Calculated properties

Pb3LaSe4 [Cmmm] / WC (remark: doubtful: it includes the strain energy of another functional's geometry) / enthalpy of formation -0.92 eV atom⁻¹
KCdBiBr6 [P312] / TM / enthalpy of formation -1.21 eV atom⁻¹
La3SnN2 [I4/mmm] / MACE-MPA-0 (machine-learned potential) / enthalpy of formation -1.16 eV atom⁻¹
K3Tl2Br5 [I4/mmm] / DFT-PBEsol / enthalpy of formation -1.47 eV atom⁻¹
LaGaSbBi [C2221] / DFT-PBEsol / enthalpy of formation -0.67 eV atom⁻¹
NaLaRu2O6 [P4/mmm] / DFT-PBEsol (remark: doubtful) / enthalpy of formation -1.79 eV atom⁻¹
La9Fe2Sn3 [P-3m1] / BLYP (remark: doubtful: it includes the strain energy of another functional's geometry) / enthalpy of formation -0.34 eV atom⁻¹
CsVI6 [F-43m] / PET-OMat-S (machine-learned potential) / enthalpy of formation -0.72 eV atom⁻¹
Rh3Co5 [I-4m2] / DFT-r2SCAN (remark: doubtful: it includes the strain energy of another functional's geometry) / enthalpy of formation 0.02 eV atom⁻¹
BaAg2GeSSe3 [Cm] / r2SCAN-L / enthalpy of formation -0.83 eV atom⁻¹
CaMgAu4 [F-43m] / DFT-PBEsol / enthalpy of formation -0.51 eV atom⁻¹
K2LiSb [Cmcm] / PET-MAD-S 1.6 (machine-learned potential) / enthalpy of formation -0.61 eV atom⁻¹
Na2YScTe4 [P2/m] / DFT-HSE06 / enthalpy of formation -1.47 eV atom⁻¹
Cs2CrF2I4 [I4/mmm] / DFT-PBEsol / enthalpy of formation -1.57 eV atom⁻¹
C5H4N2O3S2 [P-1] / SevenNet-0+D3(BJ) (machine-learned potential) / enthalpy of formation -0.47 eV atom⁻¹
PbGeSi3 [Imm2] / DFT-PBEsol / enthalpy of formation 0.23 eV atom⁻¹